Simulation summary

tetragonal CaRu₂As₂ (I4/mmm) was studied in DFT-r2SCAN, where its interband ε2 (3 eV) equals 10 and its interband ε2 (5 eV) equals 9.3.
cubic Pt₂ZrGa (Fm3̄m) was studied in DFT-r2SCAN, where its interband ε2 (3 eV) equals 8.4 and its interband ε2 (5 eV) equals 15.